Calculated properties

crystal; space group; case; method; result
tetragonal Pd2NiPtGe2 (palladium nickel platinum germanide); #115; -; MACE-MPA-0 (machine-learned potential); "arithmetic mean of the Voigt and Reuss shear moduli 33.60 GPa; VRH Young's modulus 94.35 GPa; elastic constant C11 184.5 GPa; elastic constant C12 158.1 GPa; elastic constant C13 132.5 GPa; elastic constant C33 270.3 GPa"
trigonal Sr-Sc-Ag-Ga compound SrScAg2Ga2; #164; +2.25% [0001] uniaxial strain; hybrid DFT (HSE06); "density of states within about 0.2 eV of the Fermi energy 0.377 states/eV per atom; E(ε) − E(0) 3.280 meV/atom; uniaxial normal stress (compression negative) 2.006 GPa"